DFT (r2SCAN) predicts that Pb4MgSeS4 (I4/m) has a mean electron effective mass of 0.25 electron masses.
hybrid DFT (HSE06) gives orthorhombic Pb2CdSSe2 (Imm2) (remark: doubtful) a mean electron effective mass of 0.18 electron masses.
DFT (r2SCAN) gives tetragonal AgHgPS4 (I-4) a mean electron effective mass of 0.27 electron masses.
mBEEF gives trigonal ScPbIO6 (P312) a mean electron effective mass of 0.77 electron masses.